We ran r²SCAN on a Ga atom (bonded to 5 O; 3.57 Å from the defect) at an O vacancy (charge 0; the missing O was bonded to 1 Ga and 3 Zn; nearest metals Ga at 1.6 Å, Zn at 1.8 Å, Zn at 1.8 Å, Zn at 3.1 Å and Ga at 3.4 Å) in InGaZnO4 quenched into the amorphous state at 3 K ps⁻¹ (remark: such values missed their lab check; a learned potential made the glass) and found that its quadrupole coupling C_Q of ⁷¹Ga is -9.8 MHz and its field-gradient asymmetry η is 0.56.
When HCHO adsorbed on bare RuAl(110) (coverage 1.00 per nm², intact) is calculated with r²SCAN+rVV10, the deformation energy of the surface is 0.24 eV, the deformation energy of the adsorbate is 2.07 eV, the interaction energy of the deformed adsorbate and surface is -4.27 eV, the nonlocal dispersion term of the adsorption energy is -0.23 eV, the zero-point energy change on adsorption is 0.02 eV and the highest harmonic wavenumber of the adsorbate is 3051 cm-1.
When C2H6* on Al-terminated Al3Ti(110) is calculated with r²SCAN+rVV10//rev-vdW-DF2 (remark: the same calculation in rev-vdW-DF2 missed its lab check on binding energies), the harmonic free energy of adsorption at 10 Pa (200 °C) is 0.73 eV, the harmonic free energy of adsorption at 10 Pa (300 °C) is 0.91 eV and the harmonic free energy of adsorption at 10 Pa (400 °C) is 1.09 eV.
When glide by [010] on the (001) slip plane of TaAl3 (#139) (glide plane in the 2.13 Å interlayer gap) is calculated with RPBE on r²SCAN geometries (remark: not checked against measurements), the unstable stacking fault energy (relaxed only along the normal) is 2275 mJ/m².
We ran ωB97M-V//ωB97X-D3(BJ) on the pre-reaction complex of the gas-phase ligand exchange MoO2Cl2 + BH3 → MoH(O)2Cl + BH2Cl (multiplicity: singlet) (remark: not checked against measurements) and found that its enthalpy at 298 K relative to the separated reactants is -72.0 kJ/mol.
When a Cl atom (in Cl3HHfInO2; bonded to Hf; one of 2 alike) of the adsorbed product of the step In-O-H* + HfCl4 → In-O-HfCl3* + HCl (earlier: InMe3 binds at O-H and loses Me as CH4, then H2O replaces the grafted group's Me with OH, releasing CH4 (twice)) on (101)-oriented α-cristobalite SiO2 with a single-silanol surface concentration of 4.9 × 10¹⁴ cm⁻² (coverage 0.61 × 10¹⁴ cm⁻²) is calculated with r²SCAN on r²SCAN+rVV10 geometries (remark: the product may have lower forms), the Bader charge of Cl (ground state) is -0.64 e, the Bader charge of Cl (with the core hole, counting its charge) is 0.09 e, the adsorbate's gain of Bader electrons with the core hole (which overstates the charge transfer) is 0.09 and the range of the initial-state Cl 2p3/2 shifts over the like atoms (highest less lowest) is 0.06 eV.
We ran r²SCAN+rVV10 on EtOH adsorbed on bare Pd(111) (coverage 0.95 per nm², intact) (remark: this method missed its lab check) and found that its adsorption energy (negative if bound) is -0.84 eV.
We ran PBE0-D3(BJ)//ωB97X-D3(BJ) on the gas-phase dissociative electron attachment e⁻ + n-C4F9 → n-C3F7⁻ + CF2 (parent molecule: nonafluorobutyl radical) (remark: not checked against measurements) and found that its thermochemical threshold energy at 0 K is 0.62 eV.
We ran DFT-LDA on single-layer α-In2Se3 (at -2% biaxial strain, in a form with sixfold metals and the middle anion moved along a lattice vector, on the polar form's lattice) (remark: not checked against measurements) and found that its energy relative to the polar form is -70.18 meV per 5-atom cell.
When an O atom (bonded to 2 In, 1 Ga and 1 Zn; 2.70 Å from the defect) at interstitial H (charge +1; as a hydroxyl; nearest metals Zn at 2.4 Å, In at 2.5 Å, In at 2.6 Å, In at 2.7 Å and In at 2.7 Å) in amorphous In-Ga-Zn oxide (In:Ga:Zn = 4:1:1) is calculated with r²SCAN (remark: such values missed their lab check; a learned potential made the glass), the quadrupole coupling C_Q of ¹⁷O is -2.23 MHz and the field-gradient asymmetry η is 0.22.
When polar orthorhombic (Pca21) HfO2 with Si on 6.25% of the cation sites ((111) film at +1% biaxial strain, one quasi-random Hf30Si2O64 cell) is calculated with r²SCAN+rVV10, the density is 10.032 g/cm³ and the effective polar phonon frequency is 282 cm-1.
When an individual Cu adatom on the Ru(0001) slab with all fcc sites occupied by H atoms (adsorbed without reacting with the surface) is calculated with RPBE (remark: the same calculation in r2SCAN+rVV10 missed its lab check), the binding energy against the free atom (positive if bound) is 1.89 eV.
We ran r²SCAN on the Mg(Hf) defect in monoclinic HfO2 (charge 0, C1 symmetry, local vibrational mode: the only one, mainly a stretch of O-O) (remark: may lie within the host's longitudinal optical band) and found that its share of the mode's kinetic energy (on the defect's O) is 0.51 and its share of the mode's kinetic energy (on an O 1.49 Å from the defect's O) is 0.49.
We ran r²SCAN on r²SCAN+rVV10 geometries on a surface Cu atom (bonded to H and 9 Cu; 0.1 Å above the adsorbate-free surface's top heavy atom) beside intact adsorbed SiH(NMe2)3 on clean Cu(111) (coverage 1.14 × 10¹⁴ cm⁻²) and found that its Bader charge of Cu (ground state) is 0.04 e and its Bader charge of Cu (with the core hole, counting its charge) is 0.55 e.
We ran HSE06 on r²SCAN geometries on an In atom (bonded to 5 O; to 6 O without the defect; 2.34 Å from the defect) at an O vacancy (charge +2; the missing O was bonded to 3 In and 1 Ga; nearest metals Ga at 2.1 Å, In at 2.3 Å, In at 2.4 Å, In at 2.8 Å and Zn at 2.9 Å) in amorphous In-Ga-Zn oxide (In:Ga:Zn = 3:2:1) (remark: such values missed their lab check, which had only other elements; a learned potential made the glass; includes a lasting rearrangement of the glass) and found that its quadrupole coupling C_Q of ¹¹⁵In is 270 MHz.
When the gas-phase reaction [Pb(OH)2]2 → 2 Pb(OH)2 is calculated with CCSD(T)//PBE0-D3(BJ) (remark: not checked against measurements), the dissociation enthalpy at 298 K is 167.6 kJ/mol.
When randomly placed Si atoms on Ta sites in Ta2N (P-3m1) (12.1 per 100 lattice sites, or 18% of the Ta sites) is calculated with GGA-PBEsol (remark: the lattice partly rebuilt itself on relaxing; a cell changed shape, which a film might not allow), the density is 13.6 g/cm³ and the volume change from the perfect crystal with as many sites (uncertain by 0.5 points or more) is -1.3 %.
We ran RPBE on rescaled r²SCAN geometries on a free-standing 2.14 nm diameter [100] nanowire of NiAl (Pm-3m) (88 atoms per repeat, as Al44Ni44) and found that its density of states at the Fermi level is 0.495 states/(eV atom).
When Ir(cyclo[C(CH2)CHCHCHCH]) adsorbed on Ir(211) is calculated with rev-vdW-DF2, the shortest bond from adsorbate Ir to surface Ir is 2.56 Å, the shortest bond from adsorbate C to surface Ir is 2.14 Å, the Ir-C bond length within the adsorbate is 2.06 Å and the longest C-C bond length within the adsorbate is 1.50 Å.
When an O atom (bonded to 2 In, 1 Ga and 1 Zn at 1.86 to 2.53 Å) in amorphous In-Ga-Zn-O (In:Ga:Zn = 2:1:1) (pristine, quenched model 6) is calculated with r²SCAN (remark: such values missed their lab check; a learned potential made the glass), the quadrupole coupling C_Q of ¹⁷O is -2.40 MHz and the field-gradient asymmetry η is 0.30.
We ran optB86b-vdW on r²SCAN geometries on Na migration by the vacancy mechanism in ZrN (Fm-3m) (on Zr's site, paired with a vacancy of Zr) (remark: the same calculation in r2SCAN missed its lab check) and found that its activation energy of diffusion at a fixed vacancy concentration is 3.90 eV.
When the Rh + Ir system (two neutral atoms in free space) (lowest state found, referenced to the free atoms) is calculated with scalar-relativistic Hartree-Fock (remark: not checked against measurements), the interaction energy (0.9 Å apart) is 412.0 eV and the interaction energy (1 Å apart) is 247.6 eV.
When a free-standing (001) film of 3 cation layers cut from polar orthorhombic (Pca21) ZrO2 (polar axis c, with 1 × (F⁻ added on the positive face and O replaced by F on the negative face) per 27 Å² cell) is calculated with r²SCAN+rVV10 (remark: not checked against measurements), the change from the bulk in the spacing between cation layers 1 and 2 (counted from the polarization's positive face) is -4.8 % and the change from the bulk in the spacing between cation layers 2 and 3 (counted from the polarization's positive face) is -2.0 %.
We ran transition-state theory on r²SCAN-D4//PBE0-D3(BJ) on the gas-phase reaction Mg(EtCp)2 + NH3 → Mg(EtCp)(NH2) + EtCpH (remark: not checked against measurements; the saddle lies below the separated products; the barrier from the reactants' complex may be much higher) and found that its log10 of the rate per molecule in s⁻¹ under 100 Pa of the co-reactant (200 °C) is -4.2, its log10 of the rate per molecule in s⁻¹ under 100 Pa of the co-reactant (300 °C) is -3.0 and its log10 of the rate per molecule in s⁻¹ under 100 Pa of the co-reactant (400 °C) is -2.1.
When the transition state of the gas-phase ligand exchange AlH(CH3)2 + SiH3N(CH3)2 → AlH(N(CH3)2)(CH3) + SiH3CH3 (singlet pathway) is calculated with ωB97X-D3(BJ), the Si-C distance (forming bond) is 2.15 Å and the Si-C Mayer bond order (forming bond) is 0.67.
When one V atom on free-standing graphene with a six-atom hole (one ring) whose 6 rim atoms are replaced by O (where it lands) is calculated with r²SCAN+rVV10 (remark: this method missed its lab check), the distance from the sheet's mid-plane is 0.00 Å.
We ran r²SCAN on interfacial Mn in the Mo(110)/SiO2(0001) coincidence interface (crystalline SiO2, α-quartz structure, O-terminated) (preferred interstitial site, one solute in every 1.19 nm², 17:6 surface cells coincident, 4.7° twist, SiO2 lattice strained by -0.9% and -4.3%) (remark: not checked against measurements; an idealized interface, with no sites tried inside the SiO2; the partner has distorted) and found that its segregation energy from a substitutional site in bulk Mo (negative if bound) is -0.62 eV.
When an ordered monolayer of the carboxylic acid C12H22O2 (R-COOH → RCOO* + H*, R = undec-10-enyl, H* on a surface anion) on bare Cu2O(111) (4.84 molecules per nm², 3 per cell) is calculated with optB88-vdW on rev-vdW-DF2 geometries (remark: this kind of calculation missed its lab check; such changes were mostly too negative; a non-stoichiometric surface may be more stable; not every molecule is bonded to the surface; protons moved, so the layer isn't quite the equation's product; includes a rearrangement of the surface), the change in work function on coating (the step in the vacuum level, with no band bending) is -0.75 eV.
When substitutional vanadium in C (#227) (charge state -1, 2 unpaired electrons) is calculated with HSE (remark: from a small supercell, whose images affect the defect strongly), the distance from V to C (the 4 nearest C) is 1.80 Å and the stretching force constant between V and C (the 4 nearest C) is 29.9 eV/Å².
When the gas-phase reaction AsH2I → AsH2 + I is calculated with PBE0-D3(BJ), the As-I distance to the leaving ligand in the reactant is 2.555 Å, the total Wiberg-Mayer bond order to the leaving ligand is 0.99, the relaxed force constant of the bond that breaks is 166 N/m, the Bader charge on the leaving ligand in the reactant is -0.25 e and the electronic dissociation energy to unrelaxed fragments is 240 kJ/mol.
When RuO4 adsorbed on a full inhibitor layer of trichloro(propyl)silane (bound by Si(nPr)Cl3 + H* → SiC3H7Cl2* + HCl; 2.6 per nm²), less one molecule per cell, on a-Si3N4 with 4.3 NH2/nm² and 4.3 NH/nm² (1.16 nm² periodic slab model) is calculated with r²SCAN+rVV10 (remark: one patch of a glass that a learned potential made; the slab has a lower form), the shortest distance from the molecule's O to the surface's H is 2.07 Å, the height of the precursor's Ru above the undisturbed layer's top heavy atom is -2.1 Å and the net Bader charge of the adsorbed molecule is -0.26 e.
We ran optB88-vdW//r²SCAN+rVV10 on the reaction N-H* + SnCl4 → N-SnCl3* + HCl on a-Si2N2O with NH2, OH and NH surface densities of 1.7, 3.4 and 3.4 nm⁻² (1.18 nm² periodic slab model) (remark: r2SCAN+rVV10 missed its lab check on barriers; a higher saddle may lie on the way; its edge-sharing tetrahedra may be unusually reactive; one patch of a glass that a learned potential made; the slab has a lower form) and found that its activation barrier (from the adsorbed state) is 0.86 eV and its transition-state energy (relative to the separated reactants) is -0.43 eV.